crystal  space group  case  functional  remark  net magnetic moment μ [Bohr magnetons per atom]
Re<sub>3</sub>Mn<sub>3</sub>In<sub>2</sub>C<sub>2</sub>  P-4m2  biaxially strained by -4.5% in the (001) plane  SCAN  not the ground state  0.85